DFT results

At the r2SCAN+D3(BJ)-ATM level, ordered Zr0.5Ti0.5N [#10] shows an electronic density of states near the Fermi level (within about 0.4 eV) of 0.427 states/eV per atom and a ΔE relative to the C2 configuration of 19.20 meV per atom.
According to HSEsol, CoPSe [#14] (under biaxial strain of +2.4% in the (100) plane, other dimensions fixed) has a calculated bandgap energy of 0.76 eV.
At the PET-OMAD-S (machine-learned potential) level, Cd2MgSSe2 [#164] shows an elastic constant C44 of 37.01 GPa, a VRH Poisson's ratio of 0.285, a longitudinal acoustic velocity (polycrystalline average) of 4.423 km/s, an aggregate shear-wave velocity V_S of 2.426 km/s and a Debye temperature from elastic constants of 292.8 K.
At the HSE06 level, Sc2Ni3 [Cmce] shows a lowest optical phonon frequency at Γ (imaginary shown as negative) of 25.97 cm-1.
At the SOGGA11 level, Zr2N2Te [Immm] shows a hole effective mass (harmonic mean over directions) of 0.636 m_0, a Voigt–Reuss–Hill shear modulus of 40.79 GPa, a VRH Young's modulus of 109.2 GPa, a median energy of optical excitations of 4.020 eV and a VRH Poisson's ratio of 0.339.
According to PBEsol, Ca2HfBiO6 [#146] (+1% uniaxial strain parallel to [1-100]) has a volume per atom of 13.9 Å³ per atom.
According to PET-OMat-S (machine-learned potential), Y2Pt10In3Ga [#38] has a volume per atom of 17.5 Å³ per atom.
At the WC level, L12 CrPd3 [Pm-3m] shows a net spin moment of 0.00 μ_B/atom.
According to RPA@r2SCAN, Ta2Ir [#139] has a formation energy per atom of -0.39 eV per atom.
According to HSE06, GeSn2Zn3O6 [P4mm] (at 2 GPa) has a calculated bandgap energy of 2.22 eV.
At the r2SCAN level, Cu4Rh2NiAl7 [C2/m] shows a formation energy per atom of -0.57 eV per atom.
At the PBEsol level, In2Al3N3P2 [R3m] (-1.5% uniaxial strain along [0001]) shows an electronic density of states near the Fermi level (within about 0.2 eV) of 0.076 states/eV per atom, an energy difference ΔE with respect to the unstrained lattice of 2.446 meV per atom and a uniaxial stress σ (positive in tension) of -3.328 GPa.